Calculated properties

At the HSE06 (partly with r2SCAN force constants) + T-matrix and Boltzmann transport level, Sb on As's site in zinc-blende InAs [F-43m] (neutral, 1e20 defects/cm³) (remark: the same calculation in r2SCAN missed its lab check) shows an average inverse relaxation time for phonon-defect scattering at 0.5 THz (mass term only) of 0.0096 ns⁻¹, an average inverse relaxation time for phonon-defect scattering at 1 THz (mass term only) of 0.27 ns⁻¹, an average inverse relaxation time for phonon-defect scattering at 1.5 THz (mass term only) of 4.3 ns⁻¹ and an average inverse relaxation time for phonon-defect scattering at 2 THz (mass term only) of 2.6 ns⁻¹.
According to r2SCAN + T-matrix and Boltzmann transport, a Zr-for-Al substitution (Zr$_{Al}$) in B3 aluminum arsenide (q = +1, n$_{def}$ = 1 × 10²⁰ cm⁻³, no scattering by free carriers) (remark: this method missed its lab check on dopants that give free carriers) has an average inverse relaxation time for phonon-defect scattering at 0.5 THz (mass term only) of 0.012 ns⁻¹, an average inverse relaxation time for phonon-defect scattering at 1 THz (mass term only) of 0.24 ns⁻¹, an average inverse relaxation time for phonon-defect scattering at 1.5 THz (mass term only) of 2.0 ns⁻¹, an average inverse relaxation time for phonon-defect scattering at 2 THz (mass term only) of 15 ns⁻¹, an average inverse relaxation time for phonon-defect scattering at 3 THz (mass term only) of 37 ns⁻¹ and an average inverse relaxation time for phonon-defect scattering at 4 THz (mass term only) of 22 ns⁻¹.
According to PBEsol (partly with r2SCAN force constants) + T-matrix and Boltzmann transport, a substitutional Y atom (Y$_{Si}$) in diamond cubic silicon [Fd$\bar{3}$m, no. 227] (1E20 defects/cm3 of charge -1, Y relaxes away from the ideal site, phonon scattering by carriers not included) (remark: the same calculation in r2SCAN missed its lab check on dopants that give free carriers; from a small supercell, whose images affect the defect strongly; rough, as it relaxed to another structure than r2SCAN's; that move may be an artifact of one k-point; rough, as its distortion may be an artifact of one k-point) has an average inverse relaxation time for phonon-defect scattering at 1 THz (mass term only) of 0.17 ns⁻¹, an average inverse relaxation time for phonon-defect scattering at 1.5 THz (mass term only) of 1.2 ns⁻¹, an average inverse relaxation time for phonon-defect scattering at 2 THz (mass term only) of 6.1 ns⁻¹, an average inverse relaxation time for phonon-defect scattering at 3 THz (mass term only) of 140 ns⁻¹, an average inverse relaxation time for phonon-defect scattering at 4 THz (mass term only) of 54 ns⁻¹ and an average inverse relaxation time for phonon-defect scattering at 6 THz (mass term only) of 41 ns⁻¹.
At the HSE06 (partly with r2SCAN force constants) + T-matrix and Boltzmann transport level, H on C's site in C [Fd-3m] (neutral, 1 unpaired electron, H relaxed off the site, 1e20 defects/cm³) (remark: the same calculation in r2SCAN missed its lab check; leaves out scattering by the defect's spin or reorientation; from a small supercell, whose images affect the defect strongly) shows an average inverse relaxation time for phonon-defect scattering at 4 THz (mass term only) of 0.032 ns⁻¹, an average inverse relaxation time for phonon-defect scattering at 6 THz (mass term only) of 0.16 ns⁻¹, an average inverse relaxation time for phonon-defect scattering at 8 THz (mass term only) of 0.49 ns⁻¹, an average inverse relaxation time for phonon-defect scattering at 12 THz (mass term only) of 2.3 ns⁻¹, an average inverse relaxation time for phonon-defect scattering at 16 THz (mass term only) of 7.8 ns⁻¹ and an average inverse relaxation time for phonon-defect scattering at 24 THz (mass term only) of 37 ns⁻¹.
According to HSE06 (partly with r2SCAN force constants) + T-matrix and Boltzmann transport, a Mg-for-Ga substitution (Mg$_{Ga}$) in 3C-gallium phosphide (q = -1, n$_{def}$ = 1 × 10²⁰ cm⁻³, no scattering by free carriers) (remark: the same calculation in r2SCAN missed its lab check on dopants that give free carriers) has an average inverse relaxation time for phonon-defect scattering at 0.5 THz (mass term only) of 0.0037 ns⁻¹, an average inverse relaxation time for phonon-defect scattering at 1 THz (mass term only) of 0.062 ns⁻¹, an average inverse relaxation time for phonon-defect scattering at 1.5 THz (mass term only) of 0.34 ns⁻¹, an average inverse relaxation time for phonon-defect scattering at 2 THz (mass term only) of 1.3 ns⁻¹ and an average inverse relaxation time for phonon-defect scattering at 3 THz (mass term only) of 12 ns⁻¹.
According to r2SCAN + T-matrix and Boltzmann transport, a Be-for-Si substitution (Be$_{Si}$) in beta-silicon nitride (q = -2, n$_{def}$ = 1 × 10²⁰ cm⁻³, no scattering by free carriers) (remark: this method missed its lab check on dopants that give free carriers; the change in the bonds probably reaches beyond the atoms calculated; this method makes the pure crystal's conductivity far too high) has an average inverse relaxation time for phonon-defect scattering at 2 THz (mass term only) of 0.056 ns⁻¹, an average inverse relaxation time for phonon-defect scattering at 3 THz (mass term only) of 0.36 ns⁻¹, an average inverse relaxation time for phonon-defect scattering at 4 THz (mass term only) of 0.86 ns⁻¹, an average inverse relaxation time for phonon-defect scattering at 6 THz (mass term only) of 4.5 ns⁻¹, an average inverse relaxation time for phonon-defect scattering at 8 THz (mass term only) of 14 ns⁻¹ and an average inverse relaxation time for phonon-defect scattering at 12 THz (mass term only) of 25 ns⁻¹.
At the PBEsol (partly with r2SCAN force constants) + T-matrix and Boltzmann transport level, an Au-for-Ga substitution (Au$_{Ga}$) in zinc-blende gallium arsenide (q = -2, n$_{def}$ = 1 × 10²⁰ cm⁻³, no scattering by free carriers) (remark: the same calculation in r2SCAN missed its lab check on dopants that give free carriers; from a small supercell, whose images affect the defect strongly) shows an average inverse relaxation time for phonon-defect scattering at 0.5 THz (mass term only) of 0.051 ns⁻¹, an average inverse relaxation time for phonon-defect scattering at 1 THz (mass term only) of 1.6 ns⁻¹, an average inverse relaxation time for phonon-defect scattering at 1.5 THz (mass term only) of 54 ns⁻¹, an average inverse relaxation time for phonon-defect scattering at 2 THz (mass term only) of 39 ns⁻¹, an average inverse relaxation time for phonon-defect scattering at 3 THz (mass term only) of 23 ns⁻¹ and an average inverse relaxation time for phonon-defect scattering at 4 THz (mass term only) of 14 ns⁻¹.
According to PBEsol (partly with r2SCAN force constants) + T-matrix and Boltzmann transport, a Sb-for-Mg substitution (Sb$_{Mg}$) in MgO (magnesium oxide) [Fm$\bar{3}$m, no. 225] (q = +3, n$_{def}$ = 1 × 10²⁰ cm⁻³, no scattering by free carriers) (remark: the same calculation in r2SCAN missed its lab check on dopants that give free carriers) has an average inverse relaxation time for phonon-defect scattering at 2 THz (mass term only) of 2.7 ns⁻¹, an average inverse relaxation time for phonon-defect scattering at 3 THz (mass term only) of 39 ns⁻¹, an average inverse relaxation time for phonon-defect scattering at 4 THz (mass term only) of 400 ns⁻¹, an average inverse relaxation time for phonon-defect scattering at 6 THz (mass term only) of 62 ns⁻¹, an average inverse relaxation time for phonon-defect scattering at 8 THz (mass term only) of 26 ns⁻¹ and an average inverse relaxation time for phonon-defect scattering at 12 THz (mass term only) of 20 ns⁻¹.
According to r2SCAN + T-matrix and Boltzmann transport, a Cr-for-B substitution (Cr$_{B}$) in cubic boron arsenide (neutral charge state, spin moment 3 μ$_{B}$, defect density 1×10²⁰ cm⁻³) (remark: this method missed its lab check; leaves out scattering by the defect's spin or reorientation; rough, as an atom is too loosely held to be harmonic) has an average inverse relaxation time for phonon-defect scattering at 1.5 THz (mass term only) of 0.074 ns⁻¹, an average inverse relaxation time for phonon-defect scattering at 2 THz (mass term only) of 0.26 ns⁻¹, an average inverse relaxation time for phonon-defect scattering at 3 THz (mass term only) of 1.9 ns⁻¹, an average inverse relaxation time for phonon-defect scattering at 4 THz (mass term only) of 13 ns⁻¹, an average inverse relaxation time for phonon-defect scattering at 6 THz (mass term only) of 14 ns⁻¹ and an average inverse relaxation time for phonon-defect scattering at 8 THz (mass term only) of 5.9 ns⁻¹.
According to PBEsol (partly with r2SCAN force constants) + T-matrix and Boltzmann transport, C on B's site in zinc-blende BP [F-43m] (charge +1, no free-carrier scattering, 1e20 defects/cm³) (remark: the same calculation in r2SCAN missed its lab check on dopants that give free carriers) has an average inverse relaxation time for phonon-defect scattering at 1.5 THz (mass term only) of 5.7e-05 ns⁻¹, an average inverse relaxation time for phonon-defect scattering at 2 THz (mass term only) of 0.00018 ns⁻¹, an average inverse relaxation time for phonon-defect scattering at 3 THz (mass term only) of 0.00098 ns⁻¹, an average inverse relaxation time for phonon-defect scattering at 4 THz (mass term only) of 0.0034 ns⁻¹, an average inverse relaxation time for phonon-defect scattering at 6 THz (mass term only) of 0.029 ns⁻¹ and an average inverse relaxation time for phonon-defect scattering at 8 THz (mass term only) of 0.10 ns⁻¹.
At the r2SCAN + T-matrix and Boltzmann transport level, a C-for-Be substitution (C$_{Be}$) in wurtzite beryllium oxide (q = +2, n$_{def}$ = 1 × 10²⁰ cm⁻³, no scattering by free carriers) (remark: this method missed its lab check on dopants that give free carriers) shows an average inverse relaxation time for phonon-defect scattering at 3 THz (mass term only) of 0.0054 ns⁻¹, an average inverse relaxation time for phonon-defect scattering at 4 THz (mass term only) of 0.018 ns⁻¹, an average inverse relaxation time for phonon-defect scattering at 6 THz (mass term only) of 0.10 ns⁻¹, an average inverse relaxation time for phonon-defect scattering at 8 THz (mass term only) of 0.40 ns⁻¹, an average inverse relaxation time for phonon-defect scattering at 12 THz (mass term only) of 3.3 ns⁻¹ and an average inverse relaxation time for phonon-defect scattering at 16 THz (mass term only) of 3.6 ns⁻¹.
At the PBEsol (partly with r2SCAN force constants) + T-matrix and Boltzmann transport level, a Co-for-In substitution (Co$_{In}$) in ZnInGaO$_{4}$ (indium gallium zinc oxide) [R3m, no. 160] (ordered cell, neutral defect density 1e20 cm⁻³) (remark: the same calculation in r2SCAN missed its lab check; the real, disordered material conducts heat much less well) shows an average inverse relaxation time for phonon-defect scattering at 0.5 THz (mass term only) of 0.0039 ns⁻¹, an average inverse relaxation time for phonon-defect scattering at 1 THz (mass term only) of 0.059 ns⁻¹, an average inverse relaxation time for phonon-defect scattering at 1.5 THz (mass term only) of 0.32 ns⁻¹, an average inverse relaxation time for phonon-defect scattering at 2 THz (mass term only) of 0.75 ns⁻¹, an average inverse relaxation time for phonon-defect scattering at 3 THz (mass term only) of 10 ns⁻¹ and an average inverse relaxation time for phonon-defect scattering at 4 THz (mass term only) of 17 ns⁻¹.
At the HSE06 (partly with r2SCAN force constants) + T-matrix and Boltzmann transport level, a Hf-for-Ga substitution (Hf$_{Ga}$) in β-gallium oxide (octahedral Ga site, +1 charge state, free-carrier scattering neglected, defect concentration 1×10²⁰ cm⁻³) (remark: the same calculation in r2SCAN missed its lab check on dopants that give free carriers; the longest shear waves are probably too slow) shows an average inverse relaxation time for phonon-defect scattering at 1 THz (mass term only) of 0.23 ns⁻¹.
At the HSE06 (partly with r2SCAN force constants) + T-matrix and Boltzmann transport level, a Fe-for-Al substitution (Fe$_{Al}$) in wurtzite aluminum nitride [P6$_{3}$mc, no. 186] (defect charge -1, spin moment 4 μ$_{B}$, concentration 1·10²⁰ cm⁻³, neglecting scattering by free electrons and holes) (remark: the same calculation in r2SCAN missed its lab check on dopants that give free carriers; leaves out scattering by the defect's spin or reorientation) shows an average inverse relaxation time for phonon-defect scattering at 2 THz (mass term only) of 0.15 ns⁻¹, an average inverse relaxation time for phonon-defect scattering at 3 THz (mass term only) of 0.90 ns⁻¹, an average inverse relaxation time for phonon-defect scattering at 4 THz (mass term only) of 3.8 ns⁻¹, an average inverse relaxation time for phonon-defect scattering at 6 THz (mass term only) of 56 ns⁻¹, an average inverse relaxation time for phonon-defect scattering at 8 THz (mass term only) of 52 ns⁻¹ and an average inverse relaxation time for phonon-defect scattering at 12 THz (mass term only) of 41 ns⁻¹.
At the r2SCAN + T-matrix and Boltzmann transport level, In on Ga's site in wurtzite GaN [P63mc] (neutral, 1e20 defects/cm³) (remark: this method missed its lab check) shows an average inverse relaxation time for phonon-defect scattering at 1 THz (mass term only) of 0.020 ns⁻¹, an average inverse relaxation time for phonon-defect scattering at 1.5 THz (mass term only) of 0.11 ns⁻¹, an average inverse relaxation time for phonon-defect scattering at 2 THz (mass term only) of 0.42 ns⁻¹, an average inverse relaxation time for phonon-defect scattering at 3 THz (mass term only) of 3.8 ns⁻¹, an average inverse relaxation time for phonon-defect scattering at 4 THz (mass term only) of 32 ns⁻¹ and an average inverse relaxation time for phonon-defect scattering at 6 THz (mass term only) of 19 ns⁻¹.
At the PBEsol (partly with r2SCAN force constants) + T-matrix and Boltzmann transport level, an Au-for-In substitution (Au$_{In}$) in zinc-blende indium phosphide (neutral charge state, spin moment 2 μ$_{B}$, defect density 1×10²⁰ cm⁻³) (remark: the same calculation in r2SCAN missed its lab check; leaves out scattering by the defect's spin or reorientation; from a small supercell, whose images affect the defect strongly; sensitive to a small gap between the defect's levels) shows an average inverse relaxation time for phonon-defect scattering at 0.5 THz (mass term only) of 0.034 ns⁻¹, an average inverse relaxation time for phonon-defect scattering at 1 THz (mass term only) of 1.2 ns⁻¹, an average inverse relaxation time for phonon-defect scattering at 1.5 THz (mass term only) of 33 ns⁻¹, an average inverse relaxation time for phonon-defect scattering at 2 THz (mass term only) of 15 ns⁻¹ and an average inverse relaxation time for phonon-defect scattering at 3 THz (mass term only) of 2.1 ns⁻¹.
According to r2SCAN + T-matrix and Boltzmann transport, Gd on Al's site in alpha-Al2O3 [R-3c] (neutral, 1e20 defects/cm³) (remark: this method missed its lab check) has an average inverse relaxation time for phonon-defect scattering at 2 THz (mass term only) of 2.6 ns⁻¹, an average inverse relaxation time for phonon-defect scattering at 3 THz (mass term only) of 31 ns⁻¹, an average inverse relaxation time for phonon-defect scattering at 4 THz (mass term only) of 400 ns⁻¹, an average inverse relaxation time for phonon-defect scattering at 6 THz (mass term only) of 100 ns⁻¹, an average inverse relaxation time for phonon-defect scattering at 8 THz (mass term only) of 73 ns⁻¹ and an average inverse relaxation time for phonon-defect scattering at 12 THz (mass term only) of 43 ns⁻¹.
According to HSE06 (partly with r2SCAN force constants) + T-matrix and Boltzmann transport, a Sb-for-Zn substitution (Sb$_{Zn}$) in wurtzite zinc oxide [P6$_{3}$mc, no. 186] (q = +3, n$_{def}$ = 1 × 10²⁰ cm⁻³, no scattering by free carriers) (remark: the same calculation in r2SCAN missed its lab check on dopants that give free carriers; the change in the bonds probably reaches beyond the atoms calculated; the longest shear waves are probably too slow) has an average inverse relaxation time for phonon-defect scattering at 0.5 THz (mass term only) of 0.0083 ns⁻¹ and an average inverse relaxation time for phonon-defect scattering at 1 THz (mass term only) of 0.14 ns⁻¹.
At the r2SCAN + T-matrix and Boltzmann transport level, Mo on Si's site in 4H-SiC [P63mc] (4H polytype, quasi-cubic (k) Si site, neutral, 2 unpaired electrons, 1e20 defects/cm³) (remark: this method missed its lab check; leaves out scattering by the defect's spin or reorientation) shows an average inverse relaxation time for phonon-defect scattering at 2 THz (mass term only) of 0.50 ns⁻¹, an average inverse relaxation time for phonon-defect scattering at 3 THz (mass term only) of 3.5 ns⁻¹, an average inverse relaxation time for phonon-defect scattering at 4 THz (mass term only) of 19 ns⁻¹, an average inverse relaxation time for phonon-defect scattering at 6 THz (mass term only) of 330 ns⁻¹, an average inverse relaxation time for phonon-defect scattering at 8 THz (mass term only) of 92 ns⁻¹ and an average inverse relaxation time for phonon-defect scattering at 12 THz (mass term only) of 60 ns⁻¹.
At the HSE06 (partly with r2SCAN force constants) + T-matrix and Boltzmann transport level, an In-for-Hf substitution (In$_{Hf}$) in monoclinic hafnium oxide [P2$_{1}$/c, no. 14] (q = -1, n$_{def}$ = 1 × 10²⁰ cm⁻³, no scattering by free carriers) (remark: the same calculation in r2SCAN missed its lab check on dopants that give free carriers; the host's anharmonic force constants fit less well than usual) shows an average inverse relaxation time for phonon-defect scattering at 1.5 THz (mass term only) of 0.15 ns⁻¹, an average inverse relaxation time for phonon-defect scattering at 2 THz (mass term only) of 0.51 ns⁻¹, an average inverse relaxation time for phonon-defect scattering at 3 THz (mass term only) of 3.9 ns⁻¹, an average inverse relaxation time for phonon-defect scattering at 4 THz (mass term only) of 16 ns⁻¹, an average inverse relaxation time for phonon-defect scattering at 6 THz (mass term only) of 25 ns⁻¹ and an average inverse relaxation time for phonon-defect scattering at 8 THz (mass term only) of 39 ns⁻¹.
At the HSE06 (partly with r2SCAN force constants) + T-matrix and Boltzmann transport level, a P-for-B substitution (P$_{B}$) in BN (boron nitride) [F$\bar{4}$3m, no. 216] (q = +2, n$_{def}$ = 1 × 10²⁰ cm⁻³, no scattering by free carriers) (remark: the same calculation in r2SCAN missed its lab check on dopants that give free carriers) shows an average inverse relaxation time for phonon-defect scattering at 3 THz (mass term only) of 0.059 ns⁻¹, an average inverse relaxation time for phonon-defect scattering at 4 THz (mass term only) of 0.20 ns⁻¹, an average inverse relaxation time for phonon-defect scattering at 6 THz (mass term only) of 1.3 ns⁻¹, an average inverse relaxation time for phonon-defect scattering at 8 THz (mass term only) of 6.3 ns⁻¹, an average inverse relaxation time for phonon-defect scattering at 12 THz (mass term only) of 100 ns⁻¹ and an average inverse relaxation time for phonon-defect scattering at 16 THz (mass term only) of 85 ns⁻¹.
At the PBEsol (partly with r2SCAN force constants) + T-matrix and Boltzmann transport level, an Al-for-Ge substitution (Al$_{Ge}$) in rutile germanium dioxide [P4$_{2}$/mnm, no. 136] (q = -1, n$_{def}$ = 1 × 10²⁰ cm⁻³, no scattering by free carriers) (remark: the same calculation in r2SCAN missed its lab check on dopants that give free carriers) shows an average inverse relaxation time for phonon-defect scattering at 1.5 THz (mass term only) of 0.072 ns⁻¹, an average inverse relaxation time for phonon-defect scattering at 2 THz (mass term only) of 0.22 ns⁻¹, an average inverse relaxation time for phonon-defect scattering at 3 THz (mass term only) of 1.2 ns⁻¹, an average inverse relaxation time for phonon-defect scattering at 4 THz (mass term only) of 4.9 ns⁻¹, an average inverse relaxation time for phonon-defect scattering at 6 THz (mass term only) of 29 ns⁻¹ and an average inverse relaxation time for phonon-defect scattering at 8 THz (mass term only) of 37 ns⁻¹.